Simulation summary

## an isolated pair of neutral Ar and Pb atoms, lowest electronic state found, relative to the separate atoms
scalar-relativistic CCSD(T) results
remark: not checked against measurements; lacks spin-orbit coupling, which matters here
pair potential V(r) at r = 1.6 Å: 19.97 eV
pair potential V(r) at r = 1.8 Å: 9.687 eV
pair potential V(r) at r = 2 Å: 4.664 eV
pair potential V(r) at r = 2.2 Å: 2.195 eV
pair potential V(r) at r = 2.4 Å: 0.984 eV
pair potential V(r) at r = 2.6 Å: 0.399 eV

## N–K pair (neutral atoms, isolated), lowest-lying state found, measured from the free-atom dissociation limit
scalar-relativistic PBE0 results
remark: not checked against measurements
pair potential V(r) at r = 0.35 Å: 893.2 eV
pair potential V(r) at r = 0.4 Å: 646.2 eV
pair potential V(r) at r = 0.45 Å: 484.3 eV
pair potential V(r) at r = 0.5 Å: 371.9 eV
pair potential V(r) at r = 0.6 Å: 220.3 eV
pair potential V(r) at r = 0.7 Å: 126.1 eV

## an isolated pair of neutral Se and Pb atoms, lowest electronic state found, relative to the separate atoms
scalar-relativistic ωB97M-V results
remark: not checked against measurements; lacks spin-orbit coupling, which matters here
pair potential V(r) at r = 1.1 Å: 152.1 eV
pair potential V(r) at r = 1.2 Å: 97.57 eV
pair potential V(r) at r = 1.3 Å: 62.98 eV
pair potential V(r) at r = 1.4 Å: 40.41 eV
pair potential V(r) at r = 1.5 Å: 25.33 eV
pair potential V(r) at r = 1.6 Å: 15.13 eV

## Al–Zn pair (neutral atoms, isolated), lowest-lying state found, measured from the free-atom dissociation limit
scalar-relativistic CCSD(T) results
remark: not checked against measurements
pair potential V(r) at r = 0.2 Å: 7449.2 eV
pair potential V(r) at r = 0.25 Å: 4717.8 eV
pair potential V(r) at r = 0.3 Å: 3082.7 eV
pair potential V(r) at r = 0.35 Å: 2090.6 eV
pair potential V(r) at r = 0.4 Å: 1458.3 eV
pair potential V(r) at r = 0.45 Å: 1045.3 eV

## an isolated pair of neutral H and Te atoms, lowest electronic state found, relative to the separate atoms
scalar-relativistic LDA results
remark: not checked against measurements
pair potential V(r) at r = 1.2 Å: 0.292 eV
pair potential V(r) at r = 1.3 Å: -1.546 eV
pair potential V(r) at r = 1.4 Å: -2.629 eV

## Mo–Sb pair (neutral atoms, isolated), lowest-lying state found, measured from the free-atom dissociation limit
scalar-relativistic r2SCAN results
remark: not checked against measurements
pair potential V(r) at r = 0.35 Å: 8404.8 eV
pair potential V(r) at r = 0.4 Å: 5766.9 eV
pair potential V(r) at r = 0.45 Å: 4135.8 eV
pair potential V(r) at r = 0.5 Å: 3071.8 eV
pair potential V(r) at r = 0.6 Å: 1768.1 eV
pair potential V(r) at r = 0.7 Å: 1025.7 eV

## an isolated pair of neutral Nb and Re atoms, lowest electronic state found, relative to the separate atoms
scalar-relativistic Hartree-Fock results
remark: not checked against measurements
pair potential V(r) at r = 0.8 Å: 628.2 eV
pair potential V(r) at r = 0.9 Å: 373.9 eV
pair potential V(r) at r = 1 Å: 224.2 eV

## an isolated pair of neutral Pd and W atoms, lowest electronic state found, relative to the separate atoms
scalar-relativistic r2SCAN results
remark: not checked against measurements
pair potential V(r) at r = 0.4 Å: 7666.3 eV
pair potential V(r) at r = 0.45 Å: 5303.5 eV
pair potential V(r) at r = 0.5 Å: 3740.8 eV
pair potential V(r) at r = 0.6 Å: 2009.3 eV
pair potential V(r) at r = 0.7 Å: 1146.4 eV
pair potential V(r) at r = 0.8 Å: 666.3 eV

## As–Zr pair (neutral atoms, isolated), lowest-lying state found, measured from the free-atom dissociation limit
scalar-relativistic r2SCAN results
remark: not checked against measurements; r2SCAN's free Zr atom has a configuration that isn't the lowest in CCSD(T)
pair potential V(r) at r = 1 Å: 159.4 eV
pair potential V(r) at r = 1.1 Å: 104.3 eV
pair potential V(r) at r = 1.2 Å: 67.97 eV
pair potential V(r) at r = 1.3 Å: 44.28 eV
pair potential V(r) at r = 1.4 Å: 28.80 eV
pair potential V(r) at r = 1.5 Å: 17.93 eV

## Al–Co pair (neutral atoms, isolated), lowest-lying state found, measured from the free-atom dissociation limit
scalar-relativistic MP2 results
remark: not checked against measurements; less sure, as one determinant describes the pair poorly
pair potential V(r) at r = 1.1 Å: 31.60 eV

## S–Tl pair (neutral atoms, isolated), lowest-lying state found, measured from the free-atom dissociation limit
scalar-relativistic MP2 results
remark: not checked against measurements; lacks spin-orbit coupling, which matters here
pair potential V(r) at r = 1.6 Å: 8.596 eV
pair potential V(r) at r = 1.8 Å: 1.288 eV
pair potential V(r) at r = 2 Å: -1.700 eV
pair potential V(r) at r = 2.2 Å: -2.676 eV

## Al–Y pair (neutral atoms, isolated), lowest-lying state found, measured from the free-atom dissociation limit
scalar-relativistic MP2 results
remark: not checked against measurements
pair potential V(r) at r = 0.25 Å: 5898.4 eV
pair potential V(r) at r = 0.3 Å: 3840.7 eV
pair potential V(r) at r = 0.35 Å: 2632.0 eV
pair potential V(r) at r = 0.4 Å: 1887.8 eV
pair potential V(r) at r = 0.45 Å: 1398.2 eV
pair potential V(r) at r = 0.5 Å: 1043.3 eV

## O–K pair (neutral atoms, isolated), lowest-lying state found, measured from the free-atom dissociation limit
scalar-relativistic Hartree-Fock results
remark: not checked against measurements
pair potential V(r) at r = 0.35 Å: 1002.9 eV
pair potential V(r) at r = 0.4 Å: 731.4 eV
pair potential V(r) at r = 0.45 Å: 551.8 eV
pair potential V(r) at r = 0.5 Å: 421.9 eV
pair potential V(r) at r = 0.6 Å: 240.5 eV
pair potential V(r) at r = 0.7 Å: 135.0 eV

## homonuclear pair of neutral argon atoms in isolation, lowest-lying state found, measured from the free-atom dissociation limit
scalar-relativistic r2SCAN results
remark: this method missed its lab check on noble gases' repulsion below 80 eV
pair potential V(r) at r = 0.15 Å: 11299.5 eV
pair potential V(r) at r = 0.2 Å: 6495.6 eV
pair potential V(r) at r = 0.25 Å: 4147.3 eV
pair potential V(r) at r = 0.3 Å: 2860.1 eV
pair potential V(r) at r = 0.35 Å: 1976.3 eV
pair potential V(r) at r = 0.4 Å: 1404.8 eV

## H–Ar pair (neutral atoms, isolated), lowest-lying state found, measured from the free-atom dissociation limit
scalar-relativistic PBE0 results
remark: not checked against measurements
pair potential V(r) at r = 0.25 Å: 313.6 eV
pair potential V(r) at r = 0.3 Å: 224.5 eV
pair potential V(r) at r = 0.35 Å: 165.1 eV
pair potential V(r) at r = 0.4 Å: 122.9 eV
pair potential V(r) at r = 0.45 Å: 92.10 eV
pair potential V(r) at r = 0.5 Å: 69.36 eV

## Rh–Lu pair (neutral atoms, isolated), lowest-lying state found, measured from the free-atom dissociation limit
scalar-relativistic r2SCAN results
remark: not checked against measurements
pair potential V(r) at r = 1.4 Å: 23.81 eV
pair potential V(r) at r = 1.5 Å: 11.91 eV
pair potential V(r) at r = 1.6 Å: 4.572 eV
pair potential V(r) at r = 1.8 Å: -2.463 eV
pair potential V(r) at r = 2 Å: -4.597 eV

## an isolated pair of neutral Ar and Br atoms, lowest electronic state found, relative to the separate atoms
scalar-relativistic r2SCAN results
remark: not checked against measurements
pair potential V(r) at r = 0.2 Å: 11555.3 eV
pair potential V(r) at r = 0.25 Å: 7068.7 eV
pair potential V(r) at r = 0.3 Å: 4597.1 eV
pair potential V(r) at r = 0.35 Å: 3164.1 eV
pair potential V(r) at r = 0.4 Å: 2282.1 eV
pair potential V(r) at r = 0.45 Å: 1672.0 eV

## Sc–Zn pair (neutral atoms, isolated), lowest-lying state found, measured from the free-atom dissociation limit
scalar-relativistic LDA results
remark: not checked against measurements
pair potential V(r) at r = 1.1 Å: 54.34 eV
pair potential V(r) at r = 1.2 Å: 35.36 eV
pair potential V(r) at r = 1.3 Å: 23.27 eV
pair potential V(r) at r = 1.4 Å: 15.52 eV
pair potential V(r) at r = 1.5 Å: 10.40 eV
pair potential V(r) at r = 1.6 Å: 6.938 eV

## O–Tl pair (neutral atoms, isolated), lowest-lying state found, measured from the free-atom dissociation limit
scalar-relativistic CCSD(T) results
remark: not checked against measurements; lacks spin-orbit coupling, which matters here
pair potential V(r) at r = 0.8 Å: 196.8 eV
pair potential V(r) at r = 0.9 Å: 120.8 eV
pair potential V(r) at r = 1 Å: 74.75 eV
pair potential V(r) at r = 1.1 Å: 45.34 eV
pair potential V(r) at r = 1.2 Å: 26.52 eV
pair potential V(r) at r = 1.3 Å: 14.56 eV

## Ne–Sb pair (neutral atoms, isolated), lowest-lying state found, measured from the free-atom dissociation limit
scalar-relativistic LDA results
remark: not checked against measurements
pair potential V(r) at r = 1.8 Å: 3.251 eV
pair potential V(r) at r = 2 Å: 1.969 eV
pair potential V(r) at r = 2.2 Å: 1.029 eV
pair potential V(r) at r = 2.4 Å: 0.501 eV
pair potential V(r) at r = 2.6 Å: 0.223 eV
pair potential V(r) at r = 2.8 Å: 0.082 eV

## Rb–Pd pair (neutral atoms, isolated), lowest-lying state found, measured from the free-atom dissociation limit
scalar-relativistic PBE0 results
remark: not checked against measurements
pair potential V(r) at r = 1.3 Å: 47.39 eV
pair potential V(r) at r = 1.4 Å: 29.91 eV
pair potential V(r) at r = 1.5 Å: 18.61 eV
pair potential V(r) at r = 1.6 Å: 11.31 eV
pair potential V(r) at r = 1.8 Å: 3.633 eV
pair potential V(r) at r = 2 Å: 0.603 eV

## C–Mg pair (neutral atoms, isolated), lowest-lying state found, measured from the free-atom dissociation limit
scalar-relativistic LDA results
remark: not checked against measurements
pair potential V(r) at r = 0.7 Å: 74.62 eV
pair potential V(r) at r = 0.8 Å: 47.71 eV
pair potential V(r) at r = 0.9 Å: 32.11 eV
pair potential V(r) at r = 1 Å: 22.31 eV
pair potential V(r) at r = 1.1 Å: 15.59 eV
pair potential V(r) at r = 1.2 Å: 10.49 eV

## homonuclear pair of neutral chlorine atoms in isolation, lowest-lying state found, measured from the free-atom dissociation limit
scalar-relativistic Hartree-Fock results
remark: not checked against measurements
pair potential V(r) at r = 0.45 Å: 945.4 eV
pair potential V(r) at r = 0.5 Å: 709.2 eV
pair potential V(r) at r = 0.6 Å: 431.6 eV
pair potential V(r) at r = 0.7 Å: 283.2 eV
pair potential V(r) at r = 0.8 Å: 191.9 eV
pair potential V(r) at r = 0.9 Å: 127.6 eV

## Na–Cs pair (neutral atoms, isolated), lowest-lying state found, measured from the free-atom dissociation limit
scalar-relativistic PBE0 results
remark: not checked against measurements
pair potential V(r) at r = 0.6 Å: 682.8 eV
pair potential V(r) at r = 0.7 Å: 423.4 eV
pair potential V(r) at r = 0.8 Å: 262.7 eV
pair potential V(r) at r = 0.9 Å: 166.3 eV
pair potential V(r) at r = 1 Å: 109.2 eV
pair potential V(r) at r = 1.1 Å: 74.67 eV

## Pd–Pb pair (neutral atoms, isolated), lowest-lying state found, measured from the free-atom dissociation limit
scalar-relativistic r2SCAN results
remark: not checked against measurements
pair potential V(r) at r = 0.4 Å: 8363.7 eV
pair potential V(r) at r = 0.45 Å: 5844.4 eV
pair potential V(r) at r = 0.5 Å: 4218.8 eV
pair potential V(r) at r = 0.6 Å: 2358.1 eV
pair potential V(r) at r = 0.7 Å: 1365.6 eV
pair potential V(r) at r = 0.8 Å: 809.6 eV

## Br–Rh pair (neutral atoms, isolated), lowest-lying state found, measured from the free-atom dissociation limit
scalar-relativistic MP2 results
remark: not checked against measurements
pair potential V(r) at r = 0.45 Å: 3267.6 eV
pair potential V(r) at r = 0.5 Å: 2321.9 eV
pair potential V(r) at r = 0.6 Å: 1262.4 eV
pair potential V(r) at r = 0.7 Å: 747.1 eV
pair potential V(r) at r = 0.8 Å: 461.4 eV
pair potential V(r) at r = 0.9 Å: 287.6 eV

## Be–Mg pair (neutral atoms, isolated), lowest-lying state found, measured from the free-atom dissociation limit
scalar-relativistic ωB97M-V results
remark: not checked against measurements
pair potential V(r) at r = 0.6 Å: 102.2 eV
pair potential V(r) at r = 0.7 Å: 63.11 eV
pair potential V(r) at r = 0.8 Å: 41.35 eV
pair potential V(r) at r = 0.9 Å: 28.77 eV
pair potential V(r) at r = 1 Å: 21.11 eV
pair potential V(r) at r = 1.1 Å: 16.12 eV

## an isolated pair of neutral Na and W atoms, lowest electronic state found, relative to the separate atoms
scalar-relativistic LDA results
remark: not checked against measurements; lacks spin-orbit coupling, which matters here
pair potential V(r) at r = 0.9 Å: 140.7 eV
pair potential V(r) at r = 1 Å: 92.07 eV
pair potential V(r) at r = 1.1 Å: 60.60 eV
pair potential V(r) at r = 1.2 Å: 39.72 eV
pair potential V(r) at r = 1.3 Å: 26.20 eV
pair potential V(r) at r = 1.4 Å: 17.32 eV

## an isolated pair of neutral Cs and La atoms, lowest electronic state found, relative to the separate atoms
scalar-relativistic Hartree-Fock results
remark: not checked against measurements
pair potential V(r) at r = 0.8 Å: 826.5 eV
pair potential V(r) at r = 0.9 Å: 538.1 eV
pair potential V(r) at r = 1 Å: 363.5 eV
pair potential V(r) at r = 1.1 Å: 255.7 eV
pair potential V(r) at r = 1.2 Å: 184.7 eV
pair potential V(r) at r = 1.3 Å: 135.3 eV

## an isolated pair of neutral Li and Al atoms, lowest electronic state found, relative to the separate atoms
scalar-relativistic MP2 results
remark: not checked against measurements
pair potential V(r) at r = 0.25 Å: 641.8 eV
pair potential V(r) at r = 0.3 Å: 458.0 eV
pair potential V(r) at r = 0.35 Å: 343.7 eV
pair potential V(r) at r = 0.4 Å: 261.2 eV
pair potential V(r) at r = 0.45 Å: 198.3 eV
pair potential V(r) at r = 0.5 Å: 150.9 eV

## Y–Re pair (neutral atoms, isolated), lowest-lying state found, measured from the free-atom dissociation limit
scalar-relativistic MP2 results
remark: not checked against measurements; lacks spin-orbit coupling, which matters here; far from CCSD(T), as second order isn't enough
pair potential V(r) at r = 1.5 Å: 15.97 eV
pair potential V(r) at r = 1.6 Å: 7.838 eV
pair potential V(r) at r = 1.8 Å: 0.417 eV

## H–Si pair (neutral atoms, isolated), lowest-lying state found, measured from the free-atom dissociation limit
scalar-relativistic ωB97M-V results
remark: not checked against measurements
pair potential V(r) at r = 0.6 Å: 34.68 eV
pair potential V(r) at r = 0.7 Å: 20.49 eV
pair potential V(r) at r = 0.8 Å: 11.33 eV
pair potential V(r) at r = 0.9 Å: 5.459 eV
pair potential V(r) at r = 1 Å: 1.751 eV
pair potential V(r) at r = 1.1 Å: -0.550 eV